(101) surface of α-cristobalite SiO₂ with 4.9 Q³ silanols/nm², band of the Si-O stretch of OH bonded to Si (mixed with the motion of the slab's own bonds; bend of OH bonded to Si; 2 modes per cell) at the reacting site after the step O-H* + SiH2I2 → O-SiH2I* + HI, 1.6 nm² supercell by rev-vdW-DF2 (remark: not checked against measurements; the product may have lower forms) -> infrared intensity (per cell, field normal to the surface) 50 km/mol
H-terminated 4H-SiC(0001) (one H per surface Si atom), band of the Si-H stretch of SiH bonded to three C (3 modes per cell) at the reacting site after the step Si-H* + SiMe3(NMe2) → Si-SiMe3* + HNMe2, 1.0 nm² supercell by rev-vdW-DF2 (remark: not checked against measurements; the product may have lower forms) -> infrared intensity (per cell, field normal to the surface) 13 km/mol
bare Si(001) slab with the (2×1) reconstruction, band of the Si-Sn stretch of SnH3 bonded to Si (mixed with the motion of the slab's own bonds; one mode per cell) at the reacting site after the step SnH4(g) → SnH3* + H* (at the two atoms of one dimer (bare Si and bare Si)), 2.4 nm² supercell by r2SCAN+rVV10 (remark: not checked against measurements; this method's intensities are noisy on Si and Ge, and weak ones by twofold or more; the product may have lower forms; less sure, as it couples to atoms that were held) -> infrared intensity (per cell, field normal to the surface) 0.6 km/mol
hydrogen-covered germanium (111), band of the antisymmetric As-H stretch of AsH2 bonded to Ge (one mode per cell) at the reacting site after the step AsH3(g) + H* → AsH2* + H2(g) (at a surface Ge atom), 1.2 nm² supercell by rev-vdW-DF2 (remark: not checked against measurements; the product may have lower forms) -> infrared intensity (per cell, field normal to the surface) 0.0 km/mol